Simulation summary

[rMS-RPBEl] Sr₂ZrAlO₆ in No. 225: formation energy = -2.80 eV per atom